Simulation summary

formula, symmetry, functional, calculated Eg [eV]
GaInCu2Se4, I-42m, M08-HX, 3.43